According to DFT (PBEsol), Mn6AlGa2B6 in C2/m has an energy of formation of -0.40 eV/atom.
According to r²SCAN+rVV10, a (11-20)-oriented surface of NiPtO3 in R-3 (7.7-Å-thick slab) (remark: not the ground state) has a net moment of 0.27 μB/atom.
According to MACE-MPA-0 (machine-learned potential), Sr3Al2O6 in I4/mmm has a shear modulus (Hill average) of 70.14 GPa, a Young's modulus (Hill average) of 176.1 GPa, an elastic constant C11 of 188.2 GPa, an elastic constant C12 of 126.5 GPa, an elastic constant C13 of 58.55 GPa and an elastic constant C33 of 218.4 GPa.
At the WC level, Al2In2PAsSb2 in Amm2 shows an energy of mixing from Al4PAsSb2 and In4PAsSb2 in the Amm2 structure of 7.247 meV/atom.
According to LDA (VWN), a (001) film of SrMg6La5 (about 8 Å thick ({110} on the underlying cubic axes)) (remark: doubtful) has a density of states within about 0.2 eV of the Fermi level of 1.355 states/eV per atom.
According to PBEsol+U, Nb replacing Zn in sphalerite ZnTe (1 in every 16 substituted) has a net spin moment of the cell of 2.922 μB and a largest spin moment on one atom of 1.716 μB.
At the DFT (PBEsol) level, a (010)-oriented surface of ScZrZn2 in Cmcm (9.3-Å-thick slab) shows a density of states within about 0.2 eV of the Fermi level of 1.046 states/eV per atom.
According to HSE06+D3, a sheet of CdAt2 in P-3m1 (3 layers) has a mean distance to the nearest neighbour of 3.087 Å, a height between the outermost atoms of 18.05 Å and a mean spacing of the layers of 7.243 Å.
According to r2SCAN meta-GGA, Co substituting for Rh in NbRhNi4 in F-43m (1 in 4) has a spin polarisation near the Fermi level of -28.84 %.
At the HISS+SOC level, a (010)-oriented surface of MgCdZnTe3 in Cm (4.5-Å-thick slab) shows an electron affinity of 2.86 eV.
At the HISS level, a (100)-oriented surface of TiRhPtZn in I-4m2 (6.0-Å-thick slab) (remark: doubtful: it includes the strain energy of another functional's geometry) shows a surface energy of 2.51 J/m2.
According to r2SCAN meta-GGA, a (11-20)-oriented surface of Pt2Ni3Sn4 in P3m1 (8.3-Å-thick slab) has a mean distance to the nearest neighbour of 2.552 Å, a distance between the film's outermost nuclei of 6.951 Å and a shortest distance between two atoms of 2.457 Å.
At the DFT (PBEsol) level, Hg2Zn3Se5 in Cm shows a calculated gap between filled and empty levels of 0.000 eV.
At the r2SCAN meta-GGA level, Pt3Ni4 in R3m shows a volume of 13.1 Å³/atom.
According to rVV10, neutral Li in an interstitial position in NaAgCl6 in P-1 (32-atom cell, μ_i = μ_i(pure element)) has a defect formation energy of -3.30 eV.
At the vdW-DF-cx level, RbNa2H3 in Immm shows a calculated widest gap near the Fermi level of 3.106 eV and a calculated gap between filled and empty levels of 3.106 eV.
According to DFT-LDA, In3PAs2 in P-3m1 has a density of states within about 0.4 eV of the Fermi level of 0.477 states/eV per atom.
According to HSE06 hybrid DFT, Hf replacing Ti in TiNbCo6 in Fm-3m (1 in every 4 substituted) (remark: doubtful: it includes the strain energy of another functional's geometry) has a substitution energy of 0.20 eV.
At the mBEEF level, B replacing C (site 1 of 2) in GeSi11C2 in Cm (1 in every 6 substituted) shows a density of states within about 0.4 eV of the Fermi level of 0.093 states/eV per atom.
According to BEEF-vdW, a (110)-oriented film of Ru4CuAl5 (approximately 9 Å thick, {310} in cubic notation, with nickel replacing the outermost ruthenium) has a density of states within about 0.2 eV of the Fermi level of 0.484 states/eV per atom.
According to r²SCAN+SOC, a neutral Si interstitial in SnSi3C2Ge2 in Fmm2 (32-atom supercell) (remark: doubtful: the cells may differ in a second way, such as a distortion that only some of them made, so their differences needn't come from the stated change) has a density of states within about 0.4 eV of the Fermi level of 0.179 states/eV per atom.
At the PBEsol+SOC level, a neutral vacant Ir site in IrRh6Zn in P4/mmm (32-atom supercell) shows a density of states within about 0.4 eV of the Fermi level of 1.136 states/eV per atom.
According to r2SCAN meta-GGA, P replacing Si (site 4 of 10) in SnGe2Si5 in P3m1 (1 in every 30 substituted) has a substitution energy of 0.41 eV.
At the r²SCAN+D3(BJ) level, NbSiSe in P4/nmm shows a density of states within about 0.2 eV of the Fermi level of 0.386 states/eV per atom.